Simulation summary

Within binary-encounter-Bethe (BEB) theory on G0W0 levels//ωB97X-D3(BJ), gaseous CF3CHFCF3 (name: 1,1,1,2,3,3,3-heptafluoropropane) (remark: not checked against measurements) is found to have a total cross section for ionization by electron impact at 15 eV of 0.0453 Å², a total cross section for ionization by electron impact at 20 eV of 1.17 Å², a total cross section for ionization by electron impact at 30 eV of 4.86 Å², a total cross section for ionization by electron impact at 50 eV of 9.40 Å², a total cross section for ionization by electron impact at 70 eV of 11.5 Å² and a total cross section for ionization by electron impact at 100 eV of 12.5 Å².

gaseous SO2Cl2 (name: sulfuryl chloride) was studied in binary-encounter-Bethe (BEB) theory on G0W0 levels//ωB97X-D3(BJ) (remark: not checked against measurements), where its total cross section for ionization by electron impact at 15 eV equals 0.709 Å², its total cross section for ionization by electron impact at 20 eV equals 3.02 Å², its total cross section for ionization by electron impact at 30 eV equals 6.78 Å², its total cross section for ionization by electron impact at 50 eV equals 10.3 Å², its total cross section for ionization by electron impact at 70 eV equals 11.4 Å² and its total cross section for ionization by electron impact at 100 eV equals 11.4 Å².

gaseous BiF3 (name: bismuth trifluoride) was studied in binary-encounter-Bethe (BEB) theory on G0W0 levels//ωB97X-D3(BJ) (remark: not checked against measurements), where its total cross section for ionization by electron impact at 15 eV equals 0.186 Å², its total cross section for ionization by electron impact at 20 eV equals 1.54 Å², its total cross section for ionization by electron impact at 30 eV equals 3.85 Å², its total cross section for ionization by electron impact at 50 eV equals 6.18 Å², its total cross section for ionization by electron impact at 70 eV equals 7.07 Å² and its total cross section for ionization by electron impact at 100 eV equals 7.39 Å².